DFT results

[SCAN] Ta3SiGe4 in P-43m (remark: doubtful: it includes the strain energy of another functional's geometry): mixing energy relative to SiGe and TaGe in the F-43m structure = 111.2 meV/atom
[RPA@r²SCAN] TaSi3Ge4 in P-43m: mixing energy relative to SiGe and TaGe in the F-43m structure = 161.5 meV/atom